epsilon-Lu₂S₃ was studied in r2SCAN+rVV10, where its theoretical band gap equals 2.84 eV. As measured, it has a band gap of 3.18 eV (corundum).
Within PBE, pyrite-type ZnSe₂(110) (4.5 Å slab) is found to have a mean distance to the nearest neighbour of 2.427 Å, a distance between the film's outermost nuclei of 4.589 Å and a shortest distance between two atoms of 2.399 Å.
Within MACE-MPA-0 (machine-learned potential), MgHg3S2O2 [P3m1] is found to have a volume of 20.8 Å³/atom.
Within PBE, trigonal Te(101̄1) (8.4 Å slab) is found to have a mean distance to the nearest neighbour of 2.745 Å, a distance between the film's outermost nuclei of 9.316 Å and a shortest distance between two atoms of 2.660 Å.